Within LDA, NbVCrCo (I4/mmm) (remark: doubtful: it includes the strain energy of another functional's geometry) is found to have an E_f of 0.02 eV atom⁻¹.
Within r²SCAN+SOC, BaGe2IrRu (I-4m2) (remark: doubtful: it includes the strain energy of another functional's geometry) is found to have an E_f of -0.62 eV atom⁻¹.
Pd4SeS7 (P3m1) was studied in vdW-DF-C09 (remark: doubtful: it includes the strain energy of another functional's geometry), where its E_f equals -0.43 eV atom⁻¹.
Ag3AuBi2In2Sn2 (P3m1) was studied in PBEsol, where its E_f equals 0.12 eV atom⁻¹.